Formula; Symmetry; Theory; Shear modulus [GPa]; Young's modulus [GPa]
LaAuSb₂; P4/nmm, tetragonal; r²SCAN; 29; 77
FeCo₃Al₂; P3̄m1, trigonal; r²SCAN; 117; 292
ScZr₃N₄; R3̄m, rhombohedral; r²SCAN; 162; 400
La₅CO₄; Immm, orthorhombic; r²SCAN; 64; 164
Ra₃BiO; Pm3̄m, cubic; r2SCAN+rVV10; 19; 48
uzonite (tetraarsenic pentasulfide); -; r2SCAN+rVV10; 9; 21
Sc4TiN5; I4/m; GGA-PBEsol; 178; 426
Fe2O(BO3); P21/c; r2SCAN+U; 57; 153
Sc3C; C2/m; r²SCAN; 41; 104
Ba₃Au₄Sn₄; Immm, orthorhombic; r²SCAN; 18; 49
Y₃BiTe₃; P2₁/m, monoclinic; r2SCAN+rVV10; 24; 61
BiMn₂O₆; P3̄1m, trigonal; r2SCAN+U; 90; 231
VWMnCo₉; R3m, rhombohedral; r²SCAN; 61; 167
Ta5N6; P63/mcm; r²SCAN; 181; 453
Zn₃Al₄Cr₂O₁₂; C2/m, monoclinic; r2SCAN+U; 101; 261
Mn2CoAl2B2; Cmmm; r²SCAN; 137; 313
Rb₆KO; C2/c, monoclinic; r²SCAN; 1; 4
Ta₃AlC; Cmcm, orthorhombic; GGA-PBEsol; 105; 272
Bi₄(P₂Se₆)₃; P1̄, triclinic; r2SCAN+rVV10; 15; 37
Pt₄Cu₃Ge; I4/mmm, tetragonal; r²SCAN; 63; 171
Cu₆MnTaS₈; F4̄3m, cubic; r²SCAN; 25; 64
Zn3Ni3Sb4O16; P21/c; r2SCAN+U; 68; 171
Y₂MnFeO₆; P2₁/c, monoclinic; r2SCAN+U; 85; 220
orthorhombic lanthanum titanium trioxide; Pnma, orthorhombic; r2SCAN+U; 66; 174
Mg3MnTe4; P-3m1; r2SCAN+rVV10; 25; 65
Mg3Rh4B2; P2/m; r²SCAN; 66; 172
Nb₂Ge; I4/mcm, tetragonal; r²SCAN; 95; 244
Li₂TeCl₆; P3̄1m, trigonal; r2SCAN+rVV10; 18; 45
lithium zinc thiophosphate; I4̄, tetragonal; r2SCAN+rVV10; 17; 44
SrCdBi₂; I4/mmm, tetragonal; r2SCAN+rVV10; 24; 59
SrTi(BO3)2; R-3; r2SCAN+rVV10; 55; 145
CaPdIn₂; Cmcm, orthorhombic; r2SCAN+rVV10; 30; 80